Formula & System & Functional & Remark & Vertical defect level above the valence band edge of amorphous Hf$_{0.5}$Zr$_{0.5}$O$_{2}$, charge state +1 to +2 [eV] & Lattice relaxation energy following the vertical +1 → +2 transition [eV] & Offset ΔQ of the potential energy minima in the configuration coordinate diagram, +2/+1 [amu^½ Å] \\
\hline
oxygen vacancy near the a-Hf$_{0.5}$Zr$_{0.5}$O$_{2}$/a-SiO$_{2}$ interface & 3.1 Å from interface 1 in a-SiO$_{2}$, coordinated by 2 Si & hybrid DFT (HSE06) & one site in one model; a metastable level; a nearby site is lower; a lower state of another sort isn't counted; not converged with the cell's size; this method missed its lab check; includes rebonding & 1.32 & 2.16 & 11.3 \\